N on O's site near the interface of amorphous SiO2 on amorphous InGaZnO4 (1.3 Å into the amorphous InGaZnO4 from interface 1, at a site bonded to 1 Ga + 2 In) was studied in HISS (remark: one site in one model; includes a wider rearrangement of the stack; a lower state of another sort isn't counted; not converged with the cell's size; an unsure charge correction; the same calculation in HSE06 missed its lab check), where its E(+5/0) − E_V, with E_V of amorphous InGaZnO₄ equals 2.43 eV.
O interstitial near the amorphous HfO₂/amorphous InGaZnO₄ interface (within amorphous InGaZnO₄, 4.5 Å off interface 2, attached to 2 O in charge state q = +2, to 1 In and 2 Zn in charge state q = -2) was studied in r2SCAN (remark: one site in one model; the glass itself may hold the carrier; the defect moves or rebonds away from this site; not converged with the cell's size; its depth differs with its charge; the same calculation in HSE06 missed its lab check), where its E(0/-2) − E_V, with E_V of amorphous InGaZnO₄ equals 0.88 eV.
substitutional N on an O site with added H near the amorphous Al₂O₃/amorphous InGaZnO₄ interface (in the amorphous InGaZnO₄, 6.6 Å away from interface 2) was studied in HISS (remark: one site in one model; one charge is only metastable; the glass itself may hold the carrier; the passivant doesn't stay bonded at the defect; includes a wider rearrangement of the stack; an unsure charge correction; its depth differs with its charge; the same calculation in HSE06 missed its lab check), where its E(+6/+5) − E_V, with E_V of amorphous InGaZnO₄ equals 3.88 eV.